Calculated properties

Formula, Symmetry, Case, Theory, Remark, Result
Fe2ZrF8, C2/m, -, HSE06, -, calculated band gap 3.76 eV
TlGdSe2, R-3m, -, r2SCAN+rVV10, -, mean Bader charge (Tl) 0.57 e; mean Bader charge (Gd) 1.85 e; mean Bader charge (Se) -1.21 e
MnTiV4O12, C2, -, r2SCAN+U, -, other spins edge below the valence band top 1.92 eV; other spins edge above the conduction band bottom 0.44 eV
BaMgB2O5, C2, -, r²SCAN, -, volume 13.1 Å³ per atom
Co4InO8, C2/m, -, r2SCAN+U, -, electron mass (along a) 4.6 m_e; electron mass (along b) 7.0 m_e
RbOsF6, R-3, -, r²SCAN, -, net magnetic moment 0.00 μB per atom
Na2BaMnCl8, P2/m, -, r2SCAN+U+rVV10, -, distance to the next valence band of its spin 0.15 eV
K2NbO2F3, Pnma, -, r²SCAN, -, gap slope with pressure 13.0 meV/GPa; calculated gap slope with log volume -0.47 eV; calculated least direct gap slope with log volume -0.39 eV; hydrostatic bulk modulus 35.9 GPa
Co2CrGa, P4/mmm, -, r²SCAN, -, absorption of a small sphere in water (400 to 700 nm) 8.7 μm²/μm³; absorption of a small sphere in water (700 to 1350 nm) 4.4 μm²/μm³
Na8Fe2O7, P21/c, -, r2SCAN+U, -, energy above hull 0.0 meV/atom; density 2.99 g/cm³
KCmGeS4, P21, -, r2SCAN+rVV10, -, distance to the next valence band of its spin 0.06 eV
KCaUBr6, P-31c, -, r2SCAN+U, -, quadrupole coupling size (Ca) 0.087 MHz; highest NQR line (Ca) 0.019 MHz; field gradient Vzz (Br) -7.82 ×10²¹ V/m²; field gradient's asymmetry (Br) 0.34; quadrupole coupling size (Br) 58.3 MHz; highest NQR line (Br) 29.7 MHz
BaLa5S8, I-4, -, r²SCAN, "metallic, and in good metals electrons carry most of the heat", bulk over shear modulus 2.27; longitudinal sound speed 4.62 km/s; transverse sound speed 2.43 km/s; mean sound speed 2.72 km/s; Debye temperature 278 K; minimum lattice thermal conductivity 0.62 W/(m K)
LaRh6Ge3As, P-6m2, -, r²SCAN, "metallic, and in good metals electrons carry most of the heat", bulk over shear modulus 2.29; longitudinal sound speed 5.46 km/s; transverse sound speed 2.87 km/s; mean sound speed 3.21 km/s; Debye temperature 381 K; minimum lattice thermal conductivity 0.99 W/(m K)
Cs2Ac2NpSe6, C2/m, -, r2SCAN+rVV10, -, net magnetic moment 0.00 μB per atom
Rh2PtSb, P4/mmm, -, r²SCAN, "metallic, and in good metals electrons carry most of the heat", bulk over shear modulus 2.49; longitudinal sound speed 4.96 km/s; transverse sound speed 2.54 km/s; mean sound speed 2.84 km/s; Debye temperature 339 K; minimum lattice thermal conductivity 0.90 W/(m K)
Y3Ir2Cu2Si4, Immm, 193Ir Mössbauer spectroscopy, r²SCAN, -, isomer shift against Ir metal (Ir) 0.04 mm/s
Sr3Rh4Zn4, I-43m, -, r²SCAN, -, volume 21.0 Å³ per atom
SrMgNiGa, R3m, -, r²SCAN, -, colour CIELAB (L*) 78; colour CIELAB (a*) -9; colour CIELAB (b*) 5; colour CIELAB (C*) 10
Li2HfF6, P-31m, -, r²SCAN, -, electron density of states mass 11 m_e; effective density of conduction states at 300 K 9.5e+20 per cm³; distance to the next conduction band 0.03 eV; hole mass 6.4 m_e; hole density of states mass 10 m_e; effective density of valence states at 300 K 8.2e+20 per cm³
La6ScTe8, R-3, -, r2SCAN+rVV10, -, formation energy -1.71 eV per atom
Y2NiRu3, R-3m, -, r²SCAN, -, states at the Fermi level per eV per atom of its element (Y 4d) 0.22; states at the Fermi level per eV per atom of its element (Ni 3d) 0.21; states at the Fermi level per eV per atom of its element (Ru 4d) 0.67
YTi2Fe9, R-3m, -, r²SCAN, -, elastic constant (C11) 257 GPa; elastic constant (C12) 77.7 GPa; elastic constant (C13) 79.6 GPa; elastic constant (C33) 279 GPa; elastic constant (C44) 77.5 GPa; elastic constant (C14) 10.6 GPa
Tl2(SeH)I, P21/m, -, r2SCAN+rVV10, -, electron density of states mass 0.52 m_e; effective density of conduction states at 300 K 9.4e+18 per cm³; distance to the next conduction band 0.31 eV; hole mass 0.54 m_e; hole density of states mass 1.4 m_e; effective density of valence states at 300 K 4e+19 per cm³
Zr6ZnGa, Pm-3, -, r²SCAN, -, mean Bader charge (Zr) 0.52 e; mean Bader charge (Zn) -1.48 e; mean Bader charge (Ga) -1.63 e
La4IrSb, P21/m, -, r²SCAN, -, states at Fermi level with spin-orbit coupling 0.86 per eV per atom
NiAuZn, P21/m, -, r²SCAN, -, volume 13.8 Å³ per atom
ZrTiGa, P4/nmm, -, r²SCAN, -, unscreened plasma energy of free electrons 3.89 eV; least unscreened plasma energy over polarisations 2.49 eV; lowest plasmon 16.17 eV; sunlight absorbed by an opaque piece 46 %; daylight through a 10 nm film 29 %; width of hyperbolic range 0.00 eV
CuMg2WO6, P21/c, -, r²SCAN, -, energy above hull 90 meV/atom; cohesive energy 5.48 eV/atom; density 6.16 g/cm³; formation energy with spin-orbit coupling -2.246 eV/atom
Sc6IrO12, R-3, -, r²SCAN, -, distance to the next valence band of its spin 0.06 eV
Y2PdCu4Ga3, P-4m2, -, r²SCAN, -, formation energy -0.46 eV per atom
C6H4ClOTl, I-4, -, r2SCAN+rVV10, -, nearest neighbours (H–C) 1.08 Å; nearest neighbours (C–O) 1.33 Å; nearest neighbours (C–C) 1.39 Å; nearest neighbours (C–Cl) 1.74 Å; nearest neighbours (Tl–O) 2.54 Å